1. anatase titania in I4_1/amd, tetragonal, Ti vacancy defect, N↑ − N↓ equivalent to 1 μB at q = -3 and 0 μB at q = -4: HSE (remark: one charge is never the lowest (negative U)) generalized coordinate change ΔQ, charge states -3/-4 2.32 amu^½ Å, maximum ionic displacement between the -3 and -4 charge states 0.19 Å
2. titanium mononitride (TiN) in Fm-3m, cubic, open step edge running parallel to [11-2] on Ti-terminated (111) terraces, monolayer-high unreconstructed step from the (7 11 9) vicinal surface, terrace width 13.4 Å, most stable edge termination in PBEsol for μ midway between the elemental limits, lowest-coordinated edge atom Ti (CN 3), N excess of 1 per step period over bulk plus terraces: r²SCAN+rVV10 on rescaled PBEsol geometries (remark: run without spin, though a magnetic state lies lower; such dipoles came out smaller than the few measured ones) dipole moment per step-edge period μ_step (positive for a work function decrease) 0.971 D